DFT results

Task: estimate the r2SCAN with semicore states result for an O atom (bonded to 2 In, 1 Ga and 1 Zn at 1.85 to 2.47 Å) in amorphous InGaZnO4 of low density (4.75 g/cm³) (defect-free, quenched sample 1) (remark: such values missed their lab check; a learned potential made the glass).
Answer: ¹⁷O quadrupolar coupling constant C_Q -3.21 MHz

Task: estimate the DFT-r2SCAN result for an O atom (bonded to 2 In and 1 Zn at 1.83 to 2.17 Å) in a-In–Ga–Zn–O with cation ratio In:Ga:Zn = 2:1:1 (defect-free, quenched sample 1) (remark: such values missed their lab check; a learned potential made the glass).
Answer: ¹⁷O quadrupolar coupling constant C_Q 4.76 MHz and EFG asymmetry parameter η 0.24